Calculated properties

| Formula | Theory | E − E_start [eV] |
|---|---|---|
| Si: silicon with 1 Na added and 3 Si removed, in charge state −1, structure 2c40b4 | PBEsol | -0.73 |